Calculations on the (100) surface plane of BaZn₂Bi₂ (space group I4/mmm) (10.0 Å slab) with PBEsol yield a density of electronic states g(E) within roughly 0.2 eV on either side of the Fermi level of 0.231 states/eV per atom.